[r2SCAN] YCo6Sn6 [Immm, no. 71]: sizes of spin moments (with spin-orbit coupling, Co) = 1.43 μB